DFT results

| formula | system | functional | remark | result |
|---|---|---|---|---|
| adsorbed CH3OH on Rh(211) with preadsorbed CO at 9.4 per nm² | 1.07 nm² cell | r²SCAN+rVV10//rev-vdW-DF2 | the same calculation in rev-vdW-DF2 missed its lab check on clean surfaces; the slab's lower magnetic state isn't used | E_ads (negative if bound) -0.97 eV; adsorption energy penalty vs. the clean surface (positive = weaker binding) 0.01 eV |
| Ru(EtCp)2 adsorbed on amorphous HfO2 with 6.7 F per nm² | coverage 0.84 per nm², intact | ωB97M-V//r²SCAN+rVV10 | not checked against measurements; one small patch, and a learned potential made the glass; the surface is metastable, as it has a lower form | adsorption energy E_ads (negative = exothermic) -1.53 eV |
| Ru(Me-amd)2(CO)2 adsorbed on Ru(0001) precovered with 23.9 B per nm² | 1.59 nm² cell, Me-amd: N,N'-dimethylacetamidinate | r²SCAN+rVV10//rev-vdW-DF2 | the same calculation in rev-vdW-DF2 missed its lab check on clean surfaces; the surface itself rearranges; the search may have missed a lower arrangement of the layer | E_ads (negative if bound) -3.12 eV |
| SiCl4 on the Si-terminated (112) surface of tetragonal WSi2 bearing 4.0 N(CH3)2 species per nm² | 1.24 nm² cell | r²SCAN+rVV10//rev-vdW-DF2 | the same calculation in rev-vdW-DF2 missed its lab check on clean surfaces | E_ads (negative if bound) -0.41 eV; adsorption energy penalty vs. the clean surface (positive = weaker binding) 0.02 eV |
| GaMe3 adsorbed on diamond(111), with one H on each top C atom | coverage 1.14 per nm², intact | RPBE-D3//r²SCAN+rVV10 | not checked against measurements | adsorption energy E_ads (negative = exothermic) -0.43 eV |
| AlI3 adsorbed on Al-terminated θ-CuAl2(001) precovered with 1.1 iPr-amd per nm² | 1.83 nm² cell, iPr-amd: N,N'-diisopropylacetamidinate | rev-vdW-DF2 | this method missed its lab check on clean surfaces; the surface itself rearranges | E_ads (negative if bound) -2.41 eV |
| adsorbed CO on a bare β-Si3N4 (10-10) surface | coverage 0.76 per nm², intact | HSE06-D3//r²SCAN+rVV10 | not checked against measurements; a bond of the surface opens | adsorption energy E_ads (negative = exothermic) -1.54 eV |
| SiMe4 adsorbed on bare hexagonal La2O3(0001) | coverage 0.83 per nm², intact | ωB97M-V//r²SCAN+rVV10 | not checked against measurements | adsorption energy E_ads (negative = exothermic) -0.50 eV |
| SiH2Cl2 adsorbed on Cl-precovered (8.7 nm⁻²) Si-terminated NiSi2(111) | 1.15 nm² cell | RPBE//rev-vdW-DF2 | the same calculation in rev-vdW-DF2 missed its lab check on clean surfaces; the surface itself rearranges | E_ads (negative if bound) 0.15 eV; adsorption energy penalty vs. the clean surface (positive = weaker binding) -0.04 eV |
| Mo(PF3)6_ad on the Si termination of tetragonal MoSi2(112) already bearing Cl adatoms at an areal density of 2.4 nm⁻² | 1.65 nm² cell | rev-vdW-DF2 | this method missed its lab check on clean surfaces | E_ads (negative if bound) -0.60 eV; adsorption energy penalty vs. the clean surface (positive = weaker binding) -0.08 eV |
| SiH3OCH(CH3)2 adsorbed on Si/Ti-terminated C54-TiSi2(131) (axes a < b < c) | - | r²SCAN+rVV10//rev-vdW-DF2 | the same calculation in rev-vdW-DF2 missed its lab check; some starts fell apart, so it may be short-lived | E_ads (negative if bound) -2.02 eV; formation energy (gas-phase reference states: CH4, H2O, SiH4, H2) -0.35 eV |
| adsorbed CH3CH(CH3)OH on Mo(110) with preadsorbed C6H6 at 1.7 per nm² | 1.75 nm² cell | RPBE//rev-vdW-DF2 | the same calculation in rev-vdW-DF2 missed its lab check on clean surfaces | E_ads (negative if bound) 0.25 eV |